Computed values

According to r2SCAN, Nb₃Rh₂Au [P4/mmm] has a per-atom electron population of the occupied Nb(4d) states of 4.2, a mean energy of the filled niobium 4d states measured from the Fermi level of -2.33 eV, a per-atom electron population of the occupied Rh(4d) states of 8.2, a mean energy of the filled rhodium 4d states measured from the Fermi level of -3.02 eV, a per-atom electron population of the occupied Au(5d) states of 9.5 and a mean energy of the filled gold 5d states measured from the Fermi level of -5.35 eV.
At the r2SCAN level, Ag2Zn2Ga5 [P-1] shows a per-atom electron population of the occupied Ag(4d) states of 9.7, a mean energy of the filled silver 4d states measured from the Fermi level of -5.67 eV, a per-atom electron population of the occupied Zn(3d) states of 10, a mean energy of the filled zinc 3d states measured from the Fermi level of -7.81 eV, a per-atom electron population of the occupied Ga(4s) states of 1.3 and a mean energy of the filled gallium 4s states measured from the Fermi level of -6.31 eV.
At the r2SCAN level, CaRh₆Sb₃As [P-6m2] shows a per-atom electron population of the occupied As(4s) states of 1.6, a mean energy of the filled arsenic 4s states measured from the Fermi level of -12.66 eV, a per-atom electron population of the occupied As(4p) states of 3.3 and a mean energy of the filled arsenic 4p states measured from the Fermi level of -5.44 eV.
At the r2SCAN level, Ba₃Cu₄As₄ [C2/m] shows a per-atom electron population of the occupied Ba(5p) states of 6.0, a mean energy of the filled barium 5p states measured from the Fermi level of -14.07 eV, a per-atom electron population of the occupied Cu(3d) states of 9.8, a mean energy of the filled copper 3d states measured from the Fermi level of -3.31 eV, a per-atom electron population of the occupied As(4s) states of 1.7 and a mean energy of the filled arsenic 4s states measured from the Fermi level of -11.29 eV.
According to r²SCAN+rVV10, K₂AgInCl₆ [P2₁/c] has a per-atom electron population of the occupied In(5p) states of 1.4, a per-atom electron population of the occupied Cl(3p) states of 5.6 and a DOS-weighted average of E − E_VBM over occupied Cl 3p states of -2.31 eV.
According to r2SCAN, Cs₂RbAlH₆ [Fm-3m] has a per-atom electron population of the occupied Cs(5p) states of 6.0, a DOS-weighted average of E − E_VBM over occupied Cs 5p states of -8.09 eV, a per-atom electron population of the occupied Rb(4p) states of 6.0, a DOS-weighted average of E − E_VBM over occupied Rb 4p states of -10.84 eV, a per-atom electron population of the occupied Al(3p) states of 2.2 and a DOS-weighted average of E − E_VBM over occupied Al 3p states of -2.06 eV.
According to r2SCAN, CaLa₃Ga₂ [Pmc2₁] has a per-atom electron population of the occupied Ga(4p) states of 2.4 and a mean energy of the filled gallium 4p states measured from the Fermi level of -1.34 eV.
At the r2SCAN level, BiAm₃O₃ [C2/m] shows a per-atom electron population of the occupied Am(5f) states of 6.4, a mean energy of the filled americium 5f states measured from the Fermi level of -0.80 eV, a per-atom electron population of the occupied O(2p) states of 4.7 and a mean energy of the filled oxygen 2p states measured from the Fermi level of -4.62 eV.